Computed values

- bare TiN(100) surface, reaction C4H12NSi* + H2O → C4H13NOSi + H* at a full inhibitor layer of bis(dimethylamino)dimethylsilane (bound by SiMe2(NMe2)2 → SiC4H12N* + C2H6N*; 1.1 per nm²), A = 1.78 nm², P = 10 Pa: transition-state theory on r2SCAN+rVV10 (remark: this method missed its lab check on layers' densities and losses; from a constrained structure, not a true saddle; its electronic state is in doubt; with estimated vibrations) log10 of the reactive sticking coefficient at 250 °C -19.4
- pristine Mo(110), reaction Mo(NMe2)4 → C8H23MoN4* + H* (by C-H scission; Mo(NMe2)4 = tetrakis(dimethylamido)molybdenum) at a full inhibitor layer of acetic acid (bound by AcOH → C2H3O* + O* + ½ H2; 3.9 per nm²), A = 1.54 nm², P = 10 Pa: transition-state theory on r2SCAN+rVV10 (remark: not checked against measurements; an unconfirmed saddle; with estimated vibrations) log10 of the reactive sticking coefficient at 250 °C -9.6